* cubic Mn$_5$GaSe$_8$ (No. 216): r2SCAN (remark: without LO-TO splitting) highest Γ-point phonon frequency 256 cm-1
* rhombohedral NaNdSe$_2$ (No. 166): r2SCAN+rVV10 (remark: without LO-TO splitting) highest Γ-point phonon frequency 188 cm-1
* BiB2O4(OH) (P31): r2SCAN (remark: without LO-TO splitting) highest Γ-point phonon frequency 3575 cm-1
* C14H12CdN8S2 (P-1): r2SCAN+rVV10 (remark: without LO-TO splitting) highest Γ-point phonon frequency 3194 cm-1
* CuNiV4O12 (C2): r2SCAN+U (remark: without LO-TO splitting) highest Γ-point phonon frequency 972 cm-1
* rhombohedral MgZnS$_2$ (No. 160): r2SCAN (remark: without LO-TO splitting) highest Γ-point phonon frequency 364 cm-1
* rhombohedral HfH$_2$S (No. 160): r2SCAN (remark: without LO-TO splitting) highest Γ-point phonon frequency 1461 cm-1
* orthorhombic NbNiP (No. 62): r2SCAN (remark: without LO-TO splitting) highest Γ-point phonon frequency 408 cm-1
* ottemannite Sn$_2$S$_3$: r2SCAN+rVV10 (remark: without LO-TO splitting) highest Γ-point phonon frequency 323 cm-1
* tetragonal ZrTi$_2$Pt$_4$Sb$_4$ (No. 121): r2SCAN (remark: without LO-TO splitting) highest Γ-point phonon frequency 265 cm-1
* Ba2Bi2Si4O13 (C2/c): r2SCAN (remark: without LO-TO splitting) highest Γ-point phonon frequency 1067 cm-1
* hexagonal SiP$_2$O$_7$ (No. 176): r2SCAN (remark: without LO-TO splitting) highest Γ-point phonon frequency 1290 cm-1; vs measured: SiP2O7 (cubic, Pa-3): highest zone-centre phonon = 1234 cm⁻¹ (polycrystal, Ag mode, Raman spectroscopy)